According to r2SCAN meta-GGA, the tetragonal RbCl2 (100) surface in No. 139 (slab thickness = 4.5 Å) has an E_vac − E_CBM of 3.98 eV.

According to N12-SX, the tetragonal AgCu2PSe4 (100) surface in No. 121 (slab thickness = 14.3 Å) has an E_vac − E_CBM of 4.00 eV.

According to DFT (PBEsol), the monoclinic Al5P3As2 (100) surface in No. 5 (slab thickness = 17.6 Å) has an E_vac − E_CBM of 4.68 eV.

According to DFT (PBEsol), the (100) surface of Gd2S3-type Sc2O3 in Pnma (5.6 Å film) has an E_vac − E_CBM of 3.30 eV.

According to HISS, a 2D form of HfSnS4 has an E_vac − E_CBM of 5.44 eV.

According to HSE12s, a thin (11-20)-oriented layer of KNaGe2As2 (≈8-Å-thick layer) has an E_vac − E_CBM of 2.59 eV.

According to r2SCAN+rVV10, the (010) surface of ZnVO3 in Cmcm (20.3 Å film) has an E_vac − E_CBM of 4.33 eV.

According to HSE06 hybrid DFT, the trigonal LaCu2InO4 (11-20) surface in No. 164 (slab thickness = 5.4 Å) has an E_vac − E_CBM of 3.08 eV.

According to PBEsol+D3(BJ), the monoclinic Ga6PAs5 (010) surface in No. 8 (slab thickness = 6.0 Å) has an E_vac − E_CBM of 4.86 eV.

According to r2SCAN+D3(BJ), a 2D form of monoclinic Hf2PtSe3Te3 in No. 8 (1 layer thick) (remark: doubtful: the cells may differ in a second way, such as a distortion that only some of them made, so their differences needn't come from the stated change) has an E_vac − E_CBM of 4.47 eV.

According to HSE06 hybrid DFT, the cubic Fr2TlAlF6 (110) surface in No. 225 (slab thickness = 9.6 Å) has an E_vac − E_CBM of 1.94 eV.

At the TASK level, the monoclinic ZnMoO4 (001) surface in No. 13 (slab thickness = 7.3 Å) shows an E_vac − E_CBM of 4.66 eV.